Simulation summary

Crystal & Symmetry & System & Functional & Bader charge of In (ground state) [e] \\
\hline
wurtzite GaN & P63mc & Be on Ga's site next to In on Ga's site, charge -1, atom: In with 4 N at 2.09 to 2.13 Å, part of the defect & r2SCAN & 1.53 \\